Computed values

- N dangling bond (backed by two Si) with Se in place of the N near the interface of Si3N4 on the polar faces of Al0.25Ga0.75N, N-face (000-1) Al0.25Ga0.75N/a-Si3N4 interface 2, 1.8 Å into the Si3N4: HISS (remark: one site in one model; not checked against measurements) passivation reaction energy (negative if exothermic) exchanging atoms with trigonal Se and N2 molecules (Fermi level at mid-gap of Al0.25Ga0.75N) -1.39 eV